{"compound": "Al3NiCoIrZr3", "space_group": "P-6", "method": "HSE06 hybrid DFT", "remark": "doubtful: it includes the strain energy of another functional's geometry", "formation enthalpy [eV/atom]": -0.76}
{"compound": "In6Al2P2Sb5As", "space_group": "Cm", "method": "DFT (PBEsol)", "formation enthalpy [eV/atom]": -0.11}
{"compound": "Al5InP2Sb4", "space_group": "Cm", "method": "PET-MAD-S 1.6 (machine-learned potential)", "formation enthalpy [eV/atom]": -0.32}
{"compound": "Zn2Hg2CdSe5", "space_group": "R3m", "method": "r2SCAN meta-GGA", "formation enthalpy [eV/atom]": -0.55}
{"compound": "Pd3Al5", "space_group": "Pmmm", "method": "HSE06 hybrid DFT", "remark": "doubtful: it includes the strain energy of another functional's geometry", "formation enthalpy [eV/atom]": -0.73}
{"compound": "Ni3RuTiSi3", "space_group": "Amm2", "method": "OFR2", "remark": "doubtful: it includes the strain energy of another functional's geometry", "formation enthalpy [eV/atom]": -0.49}
{"compound": "CaNbB4", "space_group": "P6/mmm", "method": "RPA@r2SCAN", "remark": "doubtful: it includes the strain energy of another functional's geometry", "formation enthalpy [eV/atom]": -0.54}
{"compound": "Ga2Ru4MnMg", "space_group": "P4/mmm", "method": "PET-OMat-S (machine-learned potential)", "formation enthalpy [eV/atom]": -0.16}